{"compound": "Zr2Se", "space_group": "Pnnm", "system": "(110) surface", "method": "r2SCAN+rVV10", "surface energy per unit area [J/m^2]": 1.62}
{"compound": "Sc3Ag4Al4", "space_group": "Immm", "system": "(103) surface", "method": "r2SCAN meta-GGA", "work function [eV]": 3.38}
{"compound": "TmNbSi", "space_group": "P4/nmm, tetragonal", "method": "r2SCAN meta-GGA", "shear modulus μ [GPa]": 54, "Young modulus [GPa]": 139}
{"compound": "BaCa2O3", "space_group": "P-3m1", "method": "DD-RSH-CAM with spin-orbit coupling", "offset of the lowest direct gap above the band gap calculated with DD-RSH-CAM [eV]": 0.20}
{"compound": "spinel nickel germanate", "method": "r2SCAN+U+rVV10 (on a learned potential's structures, which DFT didn't relax again where its forces were small, with any size correction from that potential's own relaxations)", "remark": "here with no correction for the supercell's size", "activation energy for oxygen migration by the vacancy mechanism along the most favourable path [eV]": 1.30}
{"compound": "ScIn3S6", "space_group": "R3", "method": "r2SCAN meta-GGA", "D_calc [g/cc]": 4.38, "decomposition energy (negative if stable) [meV atom⁻¹]": 38, "E_coh per atom [eV/atom]": 3.98}
{"compound": "MgV2O5", "space_group": "Cmcm", "method": "HSE06 hybrid DFT", "calculated E_gap [eV]": 3.81}
{"compound": "Ba2CaTeO6", "space_group": "Fm-3m, cubic", "measured": "density 6.04 g/cm³ (perovskite-type, X-ray density)", "method": "HSE06 hybrid DFT", "calculated lowest direct bandgap [eV]": 5.35, "D_calc [g/cc]": 6.03, "decomposition energy (negative if stable) [meV atom⁻¹]": -76}
{"compound": "NiMn2S4", "space_group": "Imma", "system": "(001) surface", "method": "r2SCAN meta-GGA", "surface energy per unit area [J/m^2]": 0.55}
{"compound": "NiTi4V7O28", "space_group": "R3, rhombohedral", "method": "HSEsol", "volume per atom [Å³ per atom]": 15.5}
{"compound": "SrCaMgP2", "space_group": "Cmc21, orthorhombic", "system": "N interstitial (N_i)", "method": "r2SCAN+rVV10, against HSE06's band edges", "acceptor CTL w.r.t. VBM [eV]": 0.84, "distance of the deepest charge transition level from the closer band edge [eV]": 0.84}
{"compound": "Ga24TiSi5O48", "space_group": "P2/m, monoclinic", "system": "start: r²SCAN", "method": "GW (G₀W₀@r2SCAN)", "calculated E_gap [eV]": 5.32}
{"compound": "wurtzite-stannite Cu2CdSiS4", "system": "neutral vacant S site (VS), S-rich", "method": "r2SCAN+rVV10", "formation energy [eV]": 2.86}
{"compound": "Ta54O", "space_group": "P4/mmm, tetragonal", "system": "no spin", "method": "r2SCAN meta-GGA", "D_calc [g/cc]": 16.57, "E_coh per atom [eV/atom]": 7.94, "electronic DOS g(EF) [per eV per atom]": 1.13}
{"compound": "reidite (ZrSiO4)", "space_group": "I41/a", "system": "(001) surface", "method": "r2SCAN meta-GGA", "ionisation energy [eV]": 7.71}
{"compound": "MnFe3Al4 (101)", "space_group": "I4/mmm, tetragonal", "method": "r2SCAN meta-GGA", "surface energy per unit area [J/m^2]": 1.71}
{"compound": "SbTe2F6", "space_group": "P-1, triclinic", "method": "G₀W₀@r2SCAN (with r2SCAN's spin-orbit coupling added)", "smallest direct bandgap in single-shot GW (G₀W₀) with spin–orbit effects [eV]": 3.28, "smallest vertical gap minus band gap by single-shot GW including spin-orbit effects [eV]": 0.00}
{"compound": "Sr2Co2O5", "space_group": "Cc, monoclinic", "method": "r2SCAN meta-GGA", "calculated E_gap [eV]": 0.63}
{"compound": "Sm3Pd2Ge3", "space_group": "Cmcm", "method": "r2SCAN meta-GGA", "D_calc [g/cc]": 8.55, "decomposition energy (negative if stable) [meV atom⁻¹]": 12, "electronic DOS g(EF) [per eV per atom]": 0.32}
{"compound": "SrPd4Pb2", "space_group": "I4/mcm, tetragonal", "method": "r2SCAN meta-GGA", "shear modulus μ [GPa]": 18, "Young modulus [GPa]": 51}
{"compound": "α-lead tin fluoride", "method": "rev-vdW-DF2", "heat of formation [eV/atom]": -2.40}
{"compound": "Mn3CoSi4", "space_group": "R3, rhombohedral", "system": "compare: elements", "method": "DFT (PBEsol)", "band gap calculated with the PBEsol functional [eV]": 0.00}
{"compound": "Ba2Fe6O11", "space_group": "Pnnm, orthorhombic", "method": "r2SCAN meta-GGA", "total magnetic moment per atom [Bohr magnetons per atom]": 0.00}
{"compound": "Na2Zn3", "space_group": "Immm, orthorhombic", "method": "r2SCAN meta-GGA", "heat of formation [eV/atom]": -0.03}